Simulation summary

formula, symmetry, system, theory, result
FeRh2Al8, -, "slab cut parallel to the (001) plane, film thickness ~11 Å, plane indexed on the ordered lattice, Ga replacing the outermost Al atoms", PBEsol+DMFT, maximum dynamically screened moment of a d shell in the paramagnetic state 0.609 μB; largest instantaneous d-shell magnetic moment 1.810 μB; m*/m_band 1.452
CaWO4, I41/a, "Mn substituting for Ca, 12.5% Mn", PBEsol+DMFT, maximum dynamically screened moment of a d shell in the paramagnetic state 4.885 μB; largest instantaneous d-shell magnetic moment 4.897 μB
tetragonal CoPt(001) surface, I41/amd, 9.4 Å thick, PBEsol+DMFT, maximum dynamically screened moment of a d shell in the paramagnetic state 1.725 μB; largest instantaneous d-shell magnetic moment 1.956 μB; m*/m_band 3.339
triclinic NiTeO4, P-1, "neutral antisite Te on the Ni sublattice (Te_Ni), 36-site supercell", PBEsol+DMFT, maximum dynamically screened moment of a d shell in the paramagnetic state 1.854 μB; largest instantaneous d-shell magnetic moment 1.901 μB
rhombohedral Co3Zn(11-20) surface, R-3m, 5.0 Å thick, PBEsol+DMFT, maximum dynamically screened moment of a d shell in the paramagnetic state 1.263 μB; largest instantaneous d-shell magnetic moment 1.748 μB; m*/m_band 2.813
rhombohedral TiCoPtAl, R3m, "Ti-site Sc (Sc_Ti), on 1 of 8 sublattice sites", PBEsol+DMFT, maximum dynamically screened moment of a d shell in the paramagnetic state 1.194 μB; largest instantaneous d-shell magnetic moment 1.645 μB
VMoCu10, C2/m, -, PBEsol+DMFT, maximum dynamically screened moment of a d shell in the paramagnetic state 2.701 μB; largest instantaneous d-shell magnetic moment 3.065 μB
beta-Ti3Au, Pm-3n, -, PBEsol+DMFT, maximum dynamically screened moment of a d shell in the paramagnetic state 0.186 μB; largest instantaneous d-shell magnetic moment 1.667 μB
Heusler FeCo2Ge, Fm-3m, "Fe-site Zn (Zn_Fe), on 1 of 8 sublattice sites", PBEsol+DMFT, maximum dynamically screened moment of a d shell in the paramagnetic state 2.580 μB; largest instantaneous d-shell magnetic moment 2.767 μB
Ni3Al, P63/mmc, "neutral Al vacancy, 24-atom cell", PBEsol+DMFT, maximum dynamically screened moment of a d shell in the paramagnetic state 0.207 μB; largest instantaneous d-shell magnetic moment 1.014 μB
HfCo5, F-43m, -, PBEsol+DMFT, maximum dynamically screened moment of a d shell in the paramagnetic state 1.363 μB; largest instantaneous d-shell magnetic moment 1.762 μB
orthorhombic Mn2Co3Si(010) surface, Cmmm, 6.0 Å thick, PBEsol+DMFT, maximum dynamically screened moment of a d shell in the paramagnetic state 3.676 μB; largest instantaneous d-shell magnetic moment 3.809 μB